unsupported monoclinic θ-Al2O3(-201) film (C2/m, 6 cation layers), Miller indices referred to a 11.8 × 2.9 × 5.6 Å cell, 2×1 surface cell, 2 HF adsorbed per 41 Å² cell on each surface by r2SCAN+rVV10 (remark: not checked against measurements) → mean bond length of F bound to 2 cations (at the surface) 1.93 Å, mean Bader charge of F bound to 2 cations (at the surface) -0.90 e, mean bond length of F bound to 3 cations (at the surface) 1.99 Å, mean Bader charge of F bound to 3 cations (at the surface) -0.91 e, mean bond length of O bound to 3 cations (at the surface) 1.84 Å, mean Bader charge of O bound to 3 cations (at the surface) -1.65 e